{"compound": "C15H9BF2O3", "space_group": "P-1", "method": "r²SCAN+rVV10", "energy separation between the two highest valence bands [eV]": 0.21}
{"compound": "C7H4N2F2", "space_group": "P-1, #2", "method": "r²SCAN+rVV10", "energy separation between the two highest valence bands [eV]": 0.24}
{"compound": "Sr2BiCuO6", "space_group": "C2/m, #12", "method": "DFT-r2SCAN", "energy separation between the two highest valence bands [eV]": 0.56}
{"compound": "RaMgBiH", "space_group": "P3m1, #156", "method": "r²SCAN+rVV10", "energy separation between the two highest valence bands [eV]": 0.00}
{"compound": "Cs2Ca3Br8", "space_group": "C2/m", "method": "r²SCAN+rVV10", "energy separation between the two highest valence bands [eV]": 0.00}
{"compound": "C11H15N5O3S", "space_group": "P2_1, #4", "method": "r²SCAN+rVV10", "energy separation between the two highest valence bands [eV]": 0.01}
{"compound": "KBa4B3N6", "space_group": "Im-3m, #229", "method": "DFT-r2SCAN", "energy separation between the two highest valence bands [eV]": 0.00}
{"compound": "MgTiPt2Sb2", "space_group": "I-42d, #122", "method": "DFT-r2SCAN", "energy separation between the two highest valence bands [eV]": 0.09}
{"compound": "C17H13BrN4O2", "space_group": "P-1", "method": "r²SCAN+rVV10", "energy separation between the two highest valence bands [eV]": 0.10}
{"compound": "Na2ZnPo2", "space_group": "Ibam, #72", "method": "r²SCAN+rVV10", "energy separation between the two highest valence bands [eV]": 0.00}
{"compound": "polar Dion–Jacobson phase CsNdNb2O7", "method": "DFT-r2SCAN", "energy separation between the two highest valence bands [eV]": 0.00}
{"compound": "TlCdTeCl", "space_group": "P3m1, #156", "method": "r²SCAN+rVV10", "energy separation between the two highest valence bands [eV]": 0.00}